[hybrid DFT (HSE06)] Cs2US4 in I4/mmm: bulk modulus = 25 GPa
[DFT (r2SCAN)] Mg₂LaSi₂ in P3̄m1: bulk modulus = 59 GPa
[PET-OMAD-S (machine-learned potential)] W₃V₅ in P4/mmm: bulk modulus = 212 GPa
[PET-OMat-S (machine-learned potential)] PbSiGe2 in Amm2: bulk modulus = 49 GPa